a single Cr adatom on monolayer MoTe2 by rev-vdW-DF2 (remark: the same calculation in r2SCAN+rVV10 missed its lab check on barriers; a closer site of lower spin may have been missed) => hopping diffusion barrier in the easiest direction 0.212 eV
a single Ag adatom on Ta(110) under 3% of biaxial tension by r2SCAN+rVV10 (remark: not checked against measurements; the program warned about an electronic state) => hopping diffusion barrier in the easiest direction 0.299 eV
single W adatom on the Ru(0001) surface whose outermost layer is one-quarter Ir by PBEsol (remark: not checked against measurements; the added element's arrangement is assumed) => hopping diffusion barrier in the easiest direction 0.721 eV
single Si adatom on Si(100)-(2×1), with one H on each dimer atom by HSE06//r2SCAN+rVV10 (remark: the same calculation in r2SCAN+rVV10 missed its lab check on barriers; the adatom is metastable, as it's lower once it enters or rearranges the surface; it may sink or react before it hops; it has partly or wholly broken a bond of the surface) => hopping diffusion barrier in the easiest direction 1.084 eV, hopping diffusion barrier in the second easiest direction 1.295 eV
a single C adatom on Au(100) by r2SCAN+rVV10 (remark: this method missed its lab check on barriers) => hopping diffusion barrier in the easiest direction 0.607 eV
Ta adatom on Nb(110) by PBEsol (remark: the same calculation in r2SCAN+rVV10 missed its lab check on barriers) => hopping diffusion barrier in the easiest direction 0.409 eV
single copper adatom on aluminum (111) subjected to 1.5% in-plane biaxial compression by PBEsol (remark: not checked against measurements) => hopping diffusion barrier in the easiest direction 0.025 eV, barrier for exchange with a surface atom 0.561 eV
single Bi adatom on clean InP(110) by HSE06//r2SCAN+rVV10 (remark: the same calculation in r2SCAN+rVV10 missed its lab check on barriers) => hopping diffusion barrier in the easiest direction 0.349 eV, hopping diffusion barrier in the second easiest direction 0.998 eV
a single Na adatom on Mo(110) by r2SCAN+rVV10 (remark: this method missed its lab check on barriers) => hopping diffusion barrier in the easiest direction 0.034 eV
isolated Au adatom on a 1T-SnS2 monolayer by rev-vdW-DF2 (remark: the same calculation in r2SCAN+rVV10 missed its lab check on barriers) => hopping diffusion barrier in the easiest direction 0.609 eV
single cobalt adatom on copper (111) subjected to 3% in-plane biaxial compression by r2SCAN+rVV10 (remark: not checked against measurements) => hopping diffusion barrier in the easiest direction 0.012 eV
Zn adatom on Rh(100) by RPBE (remark: the same calculation in r2SCAN+rVV10 missed its lab check on barriers) => hopping diffusion barrier in the easiest direction 0.504 eV
a single Pt adatom on W(110) under 1.5% of biaxial tension by r2SCAN+rVV10 (remark: not checked against measurements) => hopping diffusion barrier in the easiest direction 0.618 eV
S adatom on Re(0001) by RPBE (remark: the same calculation in r2SCAN+rVV10 missed its lab check on barriers) => hopping diffusion barrier in the easiest direction 0.487 eV
a single Fe adatom on bare tetragonal W2N(001), of the β-Mo2N type by rev-vdW-DF2 (remark: the same calculation in r2SCAN+rVV10 missed its lab check on barriers; the adatom is metastable, as it's lower once it enters or rearranges the surface; the surface is metastable, as it has a lower form) => hopping diffusion barrier in the easiest direction 0.974 eV
a single Mn adatom on bare ZrN(100) by rev-vdW-DF2 (remark: the same calculation in r2SCAN+rVV10 missed its lab check on barriers; the program warned about an electronic state) => hopping diffusion barrier in the easiest direction 0.596 eV